First-principles data

Fe2CoB2 (iron cobalt boride) in Cmmm, orthorhombic, (041)-oriented surface / DFT (r2SCAN) / surface energy per unit area: 2.33 J/m2
Ag2 S1 Se2 Sn1 in Cmc2_1, orthorhombic / DFT (r2SCAN) / magnetic moment per atom: 0.00 μB/atom